Calculated properties

Compound	System	Functional	Remark	C_Q (e²qQ/h) of ⁶⁷Zn [MHz]
amorphous form of InGaZnO4	Zn atom (bonded to 5 O; 3.87 Å from the defect) at an O vacancy (charge 0; the missing O was bonded to 2 In, 1 Ga and 1 Zn; nearest metals In at 2.0 Å, In at 2.1 Å, Ga at 2.4 Å, Zn at 2.4 Å and In at 3.2 Å)	LAK on r2SCAN geometries	such values missed their lab check; a learned potential made the glass	-9.5